At the BEEF-vdW level, Ba₄Cu₃Ge₂₀ clathrate shows a heat of formation of -0.3 eV per atom. According to DFT (PBEsol), Nd₃Te₄ (space group I4̄3d) has a heat of formation of -1.5 eV per atom. According to HSE06 hybrid DFT, scheelite-type BaWO4 (space group I41/a) has a heat of formation of -2.7 eV per atom. In the lab, it shows a formation enthalpy of -407.7 kcal/mol (298 K). According to RPBE, FeB-type HfSi (space group Pnma) has a heat of formation of -0.8 eV per atom. In experiments on HfSi (Pnma), the formation enthalpy is -34 kcal/mol, or -0.737 eV/atom (298 K, listed as formation energy).